LAK on r2SCAN geometries gives In2O3 (Ia-3) with Br on 4.17% of the O sites (1.9×10²¹ cm⁻³) (periodic array of neutral dopants, at the undoped r2SCAN lattice, no spin-orbit coupling) (remark: not checked against measurements) a doping shift ΔEv of the lowest-energy component of the split VB edge of -0.084 eV, a spectral weight in the lowest-energy level arising from valence band edge splitting of 8 %, an Ev(doped) − Ev(undoped) for the second-lowest sublevel of the split edge of -0.032 eV, a weight of the second-lowest split VBM level in the spectral function of 64 %, a shift upon doping of the third-lowest split VB-edge level of 0.058 eV and a spectral weight of the third-lowest level into which the valence band edge splits of 8 %.
r2SCAN on r2SCAN+rVV10 geometries predicts that Te-site-doped 2H-MoTe₂ (P63/mmc) with an atomic ratio As/(Te + As) of 1% (2.6×10²⁰ cm⁻³) (layered bulk crystal, periodic neutral dopants, pristine r2SCAN+rVV10 cell, no SOC) (remark: not checked against measurements) has an energy shift on doping of the lowest component of the split valence band maximum in the minority-spin channel of -0.195 eV, a minority-spin spectral weight carried by the lowest level arising from the splitting of the valence band maximum (VBM) of 12 %, a doping-induced valence-band-edge shift ΔEv for the second-lowest split component (minority spin) of 0.067 eV and a VBM spectral weight in the second lowest of its split levels (minority spin) of 84 %.
LAK on r2SCAN geometries predicts that cerium-doped α-Ga₂O₃ (R-3c), 6.25% Ga-site substitution, 2.6×10²¹ cm⁻³ (periodically repeated neutral dopants, lattice constants fixed at the undoped r2SCAN values, no SOC) (remark: not checked against measurements; dopant states pin the Fermi level, so the carrier count is an estimate) has an energy shift on doping of the lowest component of the split valence band maximum in the minority-spin channel of -0.091 eV, a minority-spin spectral weight carried by the lowest level arising from the splitting of the valence band maximum (VBM) of 45 %, a doping-induced valence-band-edge shift ΔEv for the second-lowest split component (minority spin) of 0.007 eV and a VBM spectral weight in the second lowest of its split levels (minority spin) of 34 %.
r2SCAN gives GaAs (F-43m) with Sn on 3.12% of the As sites (6.9×10²⁰ cm⁻³) (periodic array of neutral dopants, at the undoped r2SCAN lattice, no spin-orbit coupling) (remark: not checked against measurements) a doping shift ΔEv of the lowest-energy component of the split VB edge of -0.554 eV, a spectral weight in the lowest-energy level arising from valence band edge splitting of 17 %, an Ev(doped) − Ev(undoped) for the second-lowest sublevel of the split edge of 0.220 eV and a weight of the second-lowest split VBM level in the spectral function of 81 %.
LAK on r2SCAN geometries gives Ca-doped GaN (P63mc, 2.78% of Ga sites substituted, 1.2×10²¹ cm⁻³) (periodically repeated neutral dopants, lattice constants fixed at the undoped r2SCAN values, no SOC) (remark: not checked against measurements; its carriers are neither clearly free nor bound; the valence band edge is ill-defined) an energy shift on doping of the lowest component of the split valence band maximum in the minority-spin channel of -0.107 eV, a minority-spin spectral weight carried by the lowest level arising from the splitting of the valence band maximum (VBM) of 48 %, a doping-induced valence-band-edge shift ΔEv for the second-lowest split component (minority spin) of 0.166 eV and a VBM spectral weight in the second lowest of its split levels (minority spin) of 48 %.
TASK on r2SCAN geometries gives P63mc 4H-SiC with 1.56% substitution of C by Mg (7.6×10²⁰ cm⁻³) (periodic array of neutral dopants, hexagonal site beside 4 Si, at the undoped r2SCAN lattice, site symmetry m, no SOC) (remark: not checked against measurements; another form is close in energy, and other methods may prefer it) an energy shift on doping of the lowest component of the split valence band maximum in the majority-spin channel of -0.118 eV, a spectral weight, lowest split VBM level (majority spin) of 43 %, a doping-induced energy shift of the second-lowest VBM sublevel, majority spin of -0.077 eV and a spectral weight of the second-lowest majority-spin level derived from the valence-band edge of 45 %.
LAK on r2SCAN+rVV10 geometries gives S-site-doped 2H-WS₂ (P63/mmc) with an atomic ratio N/(S + N) of 1% (3.7×10²⁰ cm⁻³) (layered bulk crystal, periodic neutral dopants, pristine r2SCAN+rVV10 cell, no SOC) (remark: not checked against measurements) a doping shift ΔEv of the lowest-energy component of the split VB edge of -0.564 eV, a spectral weight in the lowest-energy level arising from valence band edge splitting of 11 %, an Ev(doped) − Ev(undoped) for the second-lowest sublevel of the split edge of 0.105 eV and a weight of the second-lowest split VBM level in the spectral function of 87 %.
r2SCAN predicts that AlN (P63mc) with As on 2.78% of the N sites (1.3×10²¹ cm⁻³) (periodic array of neutral dopants, at the undoped r2SCAN lattice, no spin-orbit coupling) (remark: not checked against measurements; the valence band edge is ill-defined) has a doping shift ΔEv of the lowest-energy component of the split VB edge of -0.201 eV, a spectral weight in the lowest-energy level arising from valence band edge splitting of 74 %, an Ev(doped) − Ev(undoped) for the second-lowest sublevel of the split edge of 0.747 eV and a weight of the second-lowest split VBM level in the spectral function of 23 %.
TASK on r2SCAN geometries gives Ta-doped ZnO (P63mc, 1.39% of Zn sites substituted, 5.9×10²⁰ cm⁻³) (neutral dopants in a periodic supercell, lattice constants fixed at the undoped r2SCAN values, 3m site symmetry, without SOC) (remark: not checked against measurements; another form is close in energy, and other methods may prefer it) a doping shift ΔEv of the lowest-energy component of the split VB edge of -0.311 eV, a spectral weight in the lowest-energy level arising from valence band edge splitting of 15 %, an Ev(doped) − Ev(undoped) for the second-lowest sublevel of the split edge of 0.044 eV and a weight of the second-lowest split VBM level in the spectral function of 73 %.
r2SCAN on r2SCAN+rVV10 geometries predicts that Mo-site-doped 2H-MoTe₂ (P63/mmc) with an atomic ratio Hf/(Mo + Hf) of 4.17% (5.4×10²⁰ cm⁻³) (layered bulk, q = 0 dopants in a periodic supercell, cell fixed at the host r2SCAN+rVV10 lattice, dopant site mm2, spin-orbit coupling not included) (remark: not checked against measurements; another form is close in energy, and other methods may prefer it; its carriers are neither clearly free nor bound; the valence band edge is ill-defined) has an energy shift on doping of the lowest component of the split valence band maximum in the minority-spin channel of -0.316 eV, a minority-spin spectral weight carried by the lowest level arising from the splitting of the valence band maximum (VBM) of 15 %, a doping-induced valence-band-edge shift ΔEv for the second-lowest split component (minority spin) of 0.019 eV, a VBM spectral weight in the second lowest of its split levels (minority spin) of 28 %, a shift on doping of the third-lowest level into which the valence band edge splits, minority spin of 0.233 eV and a spectral weight of the third-lowest level into which the valence band edge splits, minority spin of 48 %.